Simulation summary

Within r2SCAN ΔSCF on r2SCAN+rVV10 geometries, an O atom (in C4H11O2Si; bonded to C and Si) of the adsorbed product of the step O-Si(nPr)(OMe)2* + H2O → O-Si(nPr)(OH)(OMe)* + MeOH (earlier: Si(nPr)(OMe)3 binds at O-H and loses OMe as MeOH) on a-SiO2 (4.1 OH/nm²) (surface coverage 0.69 nm⁻²) (remark: its lab check passed, but had no case like this; one small patch, and a learned potential made the glass; the surface is metastable, as it has a lower form; the product may have lower forms) is found to have an O 1s BE (vs. E_vac of the adsorbate-free surface, one-point calibration to experiment) of 537.80 eV, an O 1s binding energy shift relative to the substrate peak of -0.40 eV, a ΔBE_initial(O 1s) vs. substrate peak of -0.74 eV and a final-state relaxation term in BE(O 1s) − BE(substrate O 1s) of 0.34 eV.
Within PBEsol ΔSCF on r2SCAN+rVV10 geometries, a surface O atom (bonded to H and 2 Al; donating an H bond to O; 2.5 Å below the adsorbate-free surface's top heavy atom) beside intact adsorbed HfF4 on amorphous Al2O3 with 7.2 OH per nm² (coverage 0.90 per nm²) (remark: its lab check passed, but had no case like this; one small patch, and a learned potential made the glass; the surface is metastable, as it has a lower form; a bond of the surface opens) is found to have an O 1s BE (vs. E_vac of the adsorbate-free surface, one-point calibration to experiment) of 538.01 eV and an O 1s binding energy shift relative to the substrate peak of 1.96 eV.
Within HSE06 ΔSCF on r2SCAN+rVV10 geometries, a surface O atom (bonded to 2 Hf, and to Hf of the adsorbate; accepting an H bond from O; 0.6 Å below the adsorbate-free surface's top heavy atom) beside intact adsorbed HfBr4 on hydroxylated monoclinic HfO2(-111) surface (2.3 terminal OH/nm², 2.3 bridging OH/nm²) (surface coverage 0.76 nm⁻²) (remark: its lab check passed, but had no case like this; at best metastable, as a reacted form is lower; a bond of the surface opens) is found to have an O 1s BE (vs. E_vac of the adsorbate-free surface, one-point calibration to experiment) of 535.59 eV and an O 1s binding energy shift relative to the substrate peak of 0.39 eV.